Simulation summary

r2SCAN+rVV10 run on Y2Si2O7 in the amorphous state, one H2O molecule, most favorable site in one cell, center to nearest glass atom 2.19 Å before insertion, shortest contact after insertion 1.23 Å for H–O (remark: not checked against measurements; a learned potential made the glass; for the intact gas, which may also react with the glass) finished: solution energy (relative to the free gas, negative if bound) = -1.42 eV, zero-point vibrational energy (ZPVE) correction to the solution energy = 0.07 eV